Simulation summary

1. amorphous InGaZnO4 of low density (4.75 g/cm³), Zn atom (bonded to 4 O at 1.95 to 2.04 Å), defect-free, quenched sample 2: HSE06 on r2SCAN geometries (remark: such values missed their lab check; a learned potential made the glass) nuclear quadrupole coupling constant C_Q of ⁶⁷Zn -19.9 MHz